At the Boltzmann equation in r²SCAN, with Hf's mass set to 48.6 level, Mg6HfV2O10 in P21/m (temperature: 300, mass of: Hf, mass: 48.6) shows a mean width of the phonons, as a share of their frequency, at 300 K by the Boltzmann equation in r2SCAN, with one element's mass changed of 0.86 %, a share of the lattice thermal conductivity that is tunnelling between modes at 300 K by the Boltzmann equation in r2SCAN, with one element's mass changed of 10.12 %, a share of the heat-carrying phonons' scattering that is by four-phonon collisions at 300 K by the Boltzmann equation in r2SCAN, with one element's mass changed of 9.7 % and a free path beyond which half of the heat is carried at 300 K by the Boltzmann equation in r2SCAN, with one element's mass changed of 16.8 nm.